First-principles data

sX-LDA predicts that a two-dimensional crystal of ZrPt<sub>2</sub>S<sub>2</sub>Se<sub>4</sub> (space group Cm) (2-layer) (remark: doubtful) has a conduction band minimum below the vacuum level of 5.1 eV. HISS predicts that a two-dimensional crystal of HfNAt has a conduction band minimum below the vacuum level of 3.5 eV. rVV10 gives a two-dimensional crystal of CdAt<sub>2</sub> (space group R-3m) (3-layer) a conduction band minimum below the vacuum level of 4.6 eV. r²SCAN+rVV10 gives Ag<sub>2</sub>GaBS<sub>4</sub>(100) (space group I-4) (11.0-Å-thick slab) a conduction band minimum below the vacuum level of 4.5 eV. PBEsol gives the (001) surface of Na3ScF6 (space group P21/c) (16.2 Å film) a conduction band minimum below the vacuum level of 1.1 eV. HISS gives a neutral V<sub>F</sub> center (next to 2 Ni) in a sheet of NiBi<sub>2</sub>F<sub>8</sub> (supercell of 33 atoms) a conduction band minimum below the vacuum level of 4.3 eV. r²SCAN+SOC gives Rb<sub>2</sub>ZrCl<sub>4</sub>Br<sub>2</sub>(010) (space group C2/m) (14.5-Å-thick slab) a conduction band minimum below the vacuum level of 3.7 eV. r2SCAN gives a neutral S-on-Se antisite in a sheet of Pt2S3Se (36-atom cell) (remark: doubtful) a conduction band minimum below the vacuum level of 4.6 eV.